Calculated properties

NaInI4 (sodium tetraiodoindate) (I-4); HSE06; computed smallest valence-to-conduction band gap at the same k-point: 3.894 eV
Be5Zr (P6/mmm); PBEsol; formation energy per atom: -0.25 eV/atom
CaPdTe (P-6m2); PBEsol; elastic stiffness c13: 24.63 GPa; elastic stiffness c33: 81.13 GPa; elastic stiffness c44: 18.03 GPa; Drude ħω_p (rms average over x, y and z): 2.356 eV; ħω_p,ab: 2.464 eV; unscreened plasma frequency along c: 2.124 eV
Au3MgZr2 (P4/mmm); PBEsol; D(E) averaged from about 0.2 eV below to about 0.2 eV above E_F: 0.684 states/eV per atom; Drude ħω_p (rms average over x, y and z): 6.158 eV; ħω_p,ab: 6.913 eV; ρ × λ (directional average): 8.477 10⁻¹⁶ Ω m²; resistivity–mean free path product in the basal plane: 6.665 10⁻¹⁶ Ω m²; c-axis resistivity–mean free path product: 18.57 10⁻¹⁶ Ω m²
Al2Mg6N (Fm-3m); r2SCAN+SOC; D(E) averaged from about 0.2 eV below to about 0.2 eV above E_F: 0.414 states/eV per atom
Hf2Si2TaW (P-4m2); r²SCAN; D(E) averaged from about 0.4 eV below to about 0.4 eV above E_F: 0.372 states/eV per atom; highest Gamma-point phonon wavenumber of the calculated cell: 375.3 cm^-1
PbSc2RuO6 (R3), -1% biaxial strain in the (0001) plane; PBEsol (remark: without LO-TO splitting); highest phonon wavenumber at q = 0 (without LO–TO splitting): 626 cm^-1
BeCuSn2As4 (I-42m); MACE-MPA-0 (machine-learned potential); polycrystalline shear modulus in the Voigt-Reuss-Hill approximation: 27.22 GPa; Young's modulus (Voigt–Reuss–Hill average): 71.19 GPa; elastic stiffness c11: 85.08 GPa; elastic stiffness c12: 52.86 GPa; elastic stiffness c13: 48.35 GPa; elastic stiffness c33: 86.00 GPa